DFT results

Crystal; Symmetry; Functional; Cell volume per atom [Å³ per atom]
MoCuRb2Se4; Fddd; r²SCAN+rVV10; 29.5
MnLa7Cl12; R-3; r²SCAN+rVV10; 32.1
RhAg3Cl6; P21/c; r2SCAN; 21.3
Al4Cu4Sr; I4/m; r2SCAN; 17.7